First-principles data

compound & system & method & remark & Ru-N distance in the transition state (breaking bond) [Å] & C-O distance in the transition state (forming bond) [Å] & magnitude of the transition state's imaginary frequency (rigid slab) [cm-1] & net Bader charge on the adsorbate in the transition state [e] & zero-point correction to the forward barrier [eV] \\
\hline
reaction Ru(Me-amd)* + O* → Ru* + CH3NC(CH3)(O)NCH3* on Ru(0001) & Me-amd: N,N'-dimethylacetamidinate & rev-vdW-DF2 & the saddle is only one stage's, and another may be higher; DFT didn't follow the whole path & 2.97 & 1.39 & 36 & -0.95 & -0.08 \\